Simulation summary

near-interface W_Hf in an a-HfO2/a-SiO2 stack, 0.3 Å deep in the a-HfO2 layer measured from interface 2, bonded to 7 O by DFT-HSE06 (remark: one site in one model; the glass itself may hold the carrier; includes a wider rearrangement of the stack; not converged with the cell's size; this method missed its lab check) → Franck–Condon (vertical) transition level from charge -3 to -4, above E_v of a-HfO2 6.23 eV, ionic relaxation energy in charge state -4 after a vertical transition from charge state -3 0.72 eV, Franck–Condon (vertical) transition level from charge -4 to -3, above E_v of a-HfO2 4.48 eV, ionic relaxation energy in charge state -3 after a vertical transition from charge state -4 1.02 eV, ΔQ between the relaxed geometries of charge states -3 and -4 2.4 amu^½ Å
H interstitial near the amorphous HfO2/amorphous Al2O3 interface, 1.0 Å from interface 1 in a-Al2O3, bonded to 1 O for q = +1 and to 1 Al + 1 Hf for q = -1 by DFT-HSE06 (remark: one site in one model; a metastable level; the H stays a proton, with its electrons on the stack's own atoms; this method missed its lab check; includes rebonding) → Franck–Condon (vertical) transition level from charge -1 to 0, above E_v of a-HfO2 0.16 eV, ionic relaxation energy in charge state 0 after a vertical transition from charge state -1 2.32 eV, ΔQ between the relaxed geometries of charge states 0 and -1 8.5 amu^½ Å